First-principles data

## amorphous In-Ga-Zn oxide (In:Ga:Zn = 1:3:6), O atom (bonded to 1 In, 1 Ga and 1 Zn; 2.85 Å from the defect) at an O vacancy holding one H (charge +1; as H on metal; the missing O was bonded to 1 Ga and 3 Zn; nearest metals Ga at 1.7 Å, Zn at 2.1 Å, Zn at 2.4 Å, Zn at 2.8 Å and Zn at 3.3 Å)
LAK on r2SCAN geometries results
remark: such values missed their lab check; a learned potential made the glass
¹⁷O quadrupole coupling constant (C_Q): 5.28 MHz